Simulation summary

## Hg$_{3}$Zn$_{4}$Se$_{7}$ (R3)
r2SCAN+rVV10 results
calculated minimum vertical band gap: 0.629 eV

## Au$_{2}$O$_{3}$ (Fdd2)
PBEsol results
calculated minimum vertical band gap: 1.227 eV

## CaB$_{2}$SiO$_{6}$ (R-3)
vdW-DF-cx results
calculated minimum vertical band gap: 5.985 eV

## wurtzite ZnS (P6$_{3}$mc), -4.5% uniaxial strain along [1-100]
EV93 results
calculated minimum vertical band gap: 2.804 eV
experiment: unstrained ZnS (2H, P63mc): band gap = 3.91 eV (2 K, gap at Gamma)

## GaAl$_{4}$Sb$_{5}$ (I-4)
HSEsol results
calculated minimum vertical band gap: 1.853 eV
experiment: Al0.8Ga0.2Sb (alloy, F-43m): band gap = 1.49 eV (300 K, cast ingot, p-type 8.6e17 to 2.8e18 cm-3, optical)

## Cd$_{2}$SnSiN$_{4}$ (I-4)
PBEsol results
calculated minimum vertical band gap: 0.932 eV

## CsInC$_{2}$S$_{6}$ (R-3)
HSE06 results
calculated minimum vertical band gap: 2.038 eV

## KNaCdSiS$_{2}$Se$_{2}$ (P1)
r2SCAN+D3(BJ) results
calculated minimum vertical band gap: 2.665 eV

## AgInGa$_{4}$S$_{4}$Se$_{4}$ (P-42m), +2.25% shear strain between [110] and [001]
SCAN0 results
calculated minimum vertical band gap: 2.498 eV

## Al$_{3}$PAsSb (P3m1), +2.4% biaxial strain in the (11-20) plane, other dimensions held
MS2 results
calculated minimum vertical band gap: 0.994 eV

## Ca$_{2}$AlBiO$_{6}$ (I4/m), on the lattice of Sr2AlBiO6
HSE06 results
calculated minimum vertical band gap: 2.542 eV

## CaGaH5 (P21), +3% biaxial strain in the (001) plane
DD-r2SCANH+SOC results
calculated minimum vertical band gap: 5.013 eV